Calculated properties

hydroxylated m-ZrO₂(-111) at a bridging OH coverage of 4.5 nm⁻², C atom (bonded to 3 H and C; one of 4 alike) of intact adsorbed SiH3(NiPr2), surface coverage 0.75 nm⁻² by HSE06 ΔSCF on r2SCAN+rVV10 geometries (remark: its lab check passed, but had no case like this; a bond of the surface opens) -> binding energy E_b of the carbon 1s level with respect to the vacuum level of the surface without adsorbates (calibrated to one measured line) 289.03 eV
α-cristobalite SiO2(101) with 4.9 F per nm², C atom (bonded to 3 H and C; C-C 1.53 Å; one of 3 alike) of intact adsorbed Hf(NEtMe)4, coverage 0.61 per nm² by r2SCAN ΔSCF on r2SCAN+rVV10 geometries (remark: its lab check passed, but had no case like this) -> binding energy E_b of the carbon 1s level with respect to the vacuum level of the surface without adsorbates (calibrated to one measured line) 290.62 eV
Ru(0001), with a quarter layer of O in hcp hollows (2×2), C atom (bonded to H and 2 C; one of 9 alike) of intact adsorbed Mo(C6H6)2, coverage 0.99 per nm² by RPBE ΔSCF on r2SCAN+rVV10 geometries (remark: its lab check passed, but had no case like this; partly dissociated, with a bond stretched by over 18%; at best metastable, as a reacted form is lower; a bond of the surface opens) -> C 1s core-level binding energy (CLBE, Fermi-level reference, aligned to one measured peak) 284.12 eV
clean AlN(10-10) surface, C atom (in C4H10Ga; bonded to 3 H and C; one of 2 alike) of reacted GaEt3 (split into C4H10Ga (on Al and N) and C2H5 (on Al)), surface coverage 1.08 nm⁻² by r2SCAN ΔSCF on r2SCAN+rVV10 geometries (remark: its lab check passed, but had no case like this; other products may be lower) -> binding energy E_b of the carbon 1s level with respect to the vacuum level of the surface without adsorbates (calibrated to one measured line) 290.39 eV
Pd(111) (clean surface), C atom (in C2H5Ga; bonded to 3 H and C) of reacted GaEt3 (split into C2H5Ga (on Pd) and 2 × C2H5 (on Pd)), surface coverage 0.95 nm⁻² by RPBE ΔSCF on r2SCAN+rVV10 geometries (remark: its lab check passed, but had no case like this; other products may be lower; a charge-transfer final state, so the main line may lie higher) -> C 1s core-level binding energy (CLBE, Fermi-level reference, aligned to one measured peak) 284.75 eV
aminated monoclinic HfO2(001), with 3.8 bridging NH2 and 3.8 bridging OH per nm², C atom (in C4F5; bonded to 2 C and F) of reacted hexafluorobutadiene (split into C4F5 (on O) and F (on Hf)), coverage 0.95 per nm² by PBEsol ΔSCF on r2SCAN+rVV10 geometries (remark: its lab check passed, but had no case like this; the surface is metastable, as it has a lower form; other products may be lower) -> binding energy E_b of the carbon 1s level with respect to the vacuum level of the surface without adsorbates (calibrated to one measured line) 291.76 eV
bare h-La₂O₃(0001), C atom (in C5H7O2; bonded to 3 H and C; one of 2 alike) of reacted acetylacetone (enol) (split into C5H7O2 (on La) and H (on O)), surface coverage 0.83 nm⁻² by PBEsol ΔSCF on r2SCAN+rVV10 geometries (remark: its lab check passed, but had no case like this; other products may be lower; a little less sure, as it converged slowly) -> binding energy E_b of the carbon 1s level with respect to the vacuum level of the surface without adsorbates (calibrated to one measured line) 289.87 eV
Cu(111) (clean surface), C atom (in CH3Al; bonded to 3 H and Al) of the adsorbed product of the step AlMe2* → AlMe* + Me* (earlier: AlMe3 monomer dissociates at its bond to Me), surface coverage 1.14 nm⁻² by RPBE ΔSCF on r2SCAN+rVV10 geometries (remark: its lab check passed, but had no case like this; the product may have lower forms; the hole is probably overscreened in this small cell) -> C 1s core-level binding energy (CLBE, Fermi-level reference, aligned to one measured peak) 283.93 eV
bare Ge(100), with buckled dimers (p(2×2)), C atom (bonded to 3 H and Pt; one of 3 alike) of intact adsorbed Pt(MeCp)Me3, coverage 0.78 per nm² by r2SCAN ΔSCF on r2SCAN+rVV10 geometries (remark: its lab check passed, but had no case like this; partly dissociated, with a bond stretched by over 18%; at best metastable, as a reacted form is lower) -> binding energy E_b of the carbon 1s level with respect to the vacuum level of the surface without adsorbates (calibrated to one measured line) 288.12 eV
clean, distorted cubic TaN(100) surface, C atom (bonded to 2 H, N and C; one of 4 alike) of intact adsorbed SiH2(NEt2)2, surface coverage 0.65 nm⁻² by r2SCAN ΔSCF on r2SCAN+rVV10 geometries (remark: its lab check passed, but had no case like this; the thin slab distorts; the surface is metastable, as it has a lower form; the slab is probably too thin, so it may be 0.4 eV off; the hole is probably overscreened in this small cell) -> C 1s core-level binding energy (CLBE, Fermi-level reference, aligned to one measured peak) 286.83 eV
(0001) face of beta-Si₃N₄ bearing 6.0 OH and 6.0 NH species per square nanometre, C atom (in C16H40N4Ta, which has no bond to the surface; bonded to 2 H, N and C; one of 6 alike) of reacted Ta(NtBu)(NEt2)3 (turned into C16H40N4Ta (with H from the slab, with no bond to the surface)), surface coverage 0.67 nm⁻² by HSE06 ΔSCF on r2SCAN+rVV10 geometries (remark: its lab check passed, but had no case like this; the surface is metastable, as it has a lower form; other products may be lower) -> binding energy E_b of the carbon 1s level with respect to the vacuum level of the surface without adsorbates (calibrated to one measured line) 291.68 eV
Co(0001) (clean surface), C atom (bonded to O and Ru, and to 2 Co of the surface) of intact adsorbed tricarbonyl(1,3-cyclohexadiene)ruthenium, surface coverage 1.19 nm⁻² by PBEsol ΔSCF on r2SCAN+rVV10 geometries (remark: its lab check passed, but had no case like this) -> C 1s core-level binding energy (CLBE, Fermi-level reference, aligned to one measured peak) 285.63 eV
Al(111) (clean surface), C atom (in C6H14N; bonded to H, N and 2 C; one of 2 alike) of the adsorbed product of the step SiH3(NiPr2) → SiH3* + NiPr2*, surface coverage 0.91 nm⁻² by RPBE ΔSCF on r2SCAN+rVV10 geometries (remark: its lab check passed, but had no case like this; the product may have lower forms) -> C 1s core-level binding energy (CLBE, Fermi-level reference, aligned to one measured peak) 285.49 eV
(111)-oriented bixbyite In₂O₃ with a bare surface, C atom (bonded to 3 H and C; 2.3 Å above the adsorbate-free surface's top heavy atom; one of 3 alike) of intact adsorbed Hf(NEtMe)4, surface coverage 0.56 nm⁻² by PBEsol ΔSCF on r2SCAN+rVV10 geometries (remark: its lab check passed, but had no case like this) -> binding energy E_b of the carbon 1s level with respect to the vacuum level of the surface without adsorbates (calibrated to one measured line) 289.87 eV
hydroxyl-covered (0001) face of alpha-Al₂O₃ bearing 15.3 bridged OH groups per square nanometre, C atom (in C8H17Cu2N2; bonded to 3 H and C; C-C 1.53 Å; one of 4 alike) of the adsorbed product of the step O-H* + [Cu(iPr-amd)]2 → O-Cu2(iPr-amd)* + HiPr-amd (iPr-amd = N,N'-diisopropylacetamidinato), surface coverage 0.73 nm⁻² by HSE06 ΔSCF on r2SCAN+rVV10 geometries (remark: its lab check passed, but had no case like this; the product may have lower forms) -> binding energy E_b of the carbon 1s level with respect to the vacuum level of the surface without adsorbates (calibrated to one measured line) 289.36 eV
hydroxylated wz-ZnO(0001) (5.6 μ-OH nm⁻²), C atom (bonded to O and 2 C) of intact adsorbed hexafluoroacetylacetone (enol), surface coverage 0.92 nm⁻² by HSE06 ΔSCF on r2SCAN+rVV10 geometries (remark: its lab check passed, but had no case like this; the slab has an unscreened polarization field; the slab's own field lowers the top's lines by roughly 0.2 eV against the substrate's; a bond of the surface opens) -> binding energy E_b of the carbon 1s level with respect to the vacuum level of the surface without adsorbates (calibrated to one measured line) 289.89 eV